Simulation summary

* BeGa$_{2}$O$_{4}$ in R$\bar{3}$: r²SCAN density 4.53 g/cm³, energy above competing phases 14 meV/atom, cohesive energy 5.30 eV/atom
* Be$_{3}$Nb$_{2}$N$_{4}$ in P6$_{3}$/mmc: r²SCAN density 5.77 g/cm³, energy above competing phases 94 meV/atom, cohesive energy 5.99 eV/atom
* CuCo$_{2}$RhTe$_{6}$ in P$\bar{3}$1m: r2SCAN+rVV10 density 8.11 g/cm³, energy above competing phases 43 meV/atom, cohesive energy 3.72 eV/atom, states at Fermi level 0.42 per eV per atom
* Na7Cu3HgP4 in P1: r²SCAN density 3.49 g/cm³, cohesive energy 2.63 eV/atom
* K4W3Mo3O20 in P21/m: r2SCAN+U+rVV10 density 5.01 g/cm³, energy above competing phases 31 meV/atom
* Hf$_{2}$TiN in P6$_{3}$/mmc: r²SCAN density 10.77 g/cm³, energy above competing phases 141 meV/atom, cohesive energy 6.53 eV/atom, states at Fermi level 0.77 per eV per atom
* LiSc$_{7}$Zn$_{8}$ in Pm$\bar{3}$m: r²SCAN density 4.85 g/cm³, energy above competing phases 16 meV/atom, cohesive energy 2.96 eV/atom, states at Fermi level 0.65 per eV per atom
* SrPu$_{2}$O$_{4}$ in Pnma: r²SCAN density 9.74 g/cm³, energy above competing phases 27 meV/atom, cohesive energy 6.08 eV/atom
* AgBe2AlS4 in I-4: r²SCAN density 3.34 g/cm³, energy above competing phases 63 meV/atom, cohesive energy 4.24 eV/atom
* Bi$_{2}$MgO$_{4}$ in P4$_{2}$/mbc: r²SCAN density 7.43 g/cm³, energy above competing phases 10 meV/atom, cohesive energy 4.28 eV/atom
* Ti$_{2}$CN in R$\bar{3}$m: r²SCAN density 5.16 g/cm³, energy above competing phases 8 meV/atom, cohesive energy 6.94 eV/atom, states at Fermi level 0.33 per eV per atom
* ordered In$_{0.5}$Ga$_{0.25}$Al$_{0.25}$As in R3m: r2SCAN+rVV10 density 5.13 g/cm³, energy above competing phases 31 meV/atom, cohesive energy 3.45 eV/atom
* YGeTe$_{3}$ in R$\bar{3}$: r²SCAN density 5.12 g/cm³, energy above competing phases -15 meV/atom, cohesive energy 3.85 eV/atom
* AgBiSe$_{2}$ in Pnma: r2SCAN+rVV10 density 7.49 g/cm³, energy above competing phases 44 meV/atom, cohesive energy 3.07 eV/atom [measured: AgBiSe2 (room-temperature phase, hexagonal, P-3m1): density 7.94 g/cm³ (298 K, X-ray)]
* Lu$_{2}$C in P4$_{2}$/mnm: r2SCAN+D4 density 10.23 g/cm³, energy above competing phases 107 meV/atom, states at Fermi level 0.36 per eV per atom
* Cu$_{15}$Se$_{8}$ in Pmn2$_{1}$: r²SCAN density 6.80 g/cm³, energy above competing phases 48 meV/atom, cohesive energy 3.54 eV/atom, states at Fermi level 0.32 per eV per atom
* BaSc$_{4}$Nb$_{2}$Te$_{4}$ in P4/mmm: r2SCAN+rVV10 density 5.58 g/cm³, energy above competing phases 189 meV/atom, cohesive energy 4.80 eV/atom, states at Fermi level 0.46 per eV per atom
* Zr$_{2}$Al$_{5}$Ge in Cmmm: r²SCAN density 4.67 g/cm³, energy above competing phases 16 meV/atom, cohesive energy 4.65 eV/atom, states at Fermi level 0.20 per eV per atom
* LiCa2Os3 in P63/mmc: LDA density 10.64 g/cm³, energy above competing phases 39 meV/atom, states at Fermi level 0.36 per eV per atom
* Ba$_{4}$Ti$_{3}$O$_{10}$ in C2/c: r²SCAN density 4.77 g/cm³, energy above competing phases 87 meV/atom, cohesive energy 6.25 eV/atom
* Ti$_{2}$Si$_{3}$S in Cmcm: r²SCAN density 4.02 g/cm³, energy above competing phases 32 meV/atom, cohesive energy 5.17 eV/atom, states at Fermi level 0.20 per eV per atom
* K$_{2}$B$_{3}$N$_{4}$H in P2$_{1}$/c: r²SCAN density 2.09 g/cm³, energy above competing phases -4 meV/atom, cohesive energy 5.13 eV/atom
* Cu2HgSnSe3S in Cm: r²SCAN density 6.24 g/cm³, energy above competing phases 11 meV/atom, cohesive energy 3.10 eV/atom
* AgHg$_{2}$AlTe$_{4}$ in I$\bar{4}$2m: r²SCAN density 6.57 g/cm³, energy above competing phases 3 meV/atom, cohesive energy 2.37 eV/atom